Sc7NiBr12 (space group R-3), (11-20)-oriented surface, Br-terminated, with Br, Br and Sc beneath, from the bulk band edges; r2SCAN+rVV10; ionization potential 4.0 eV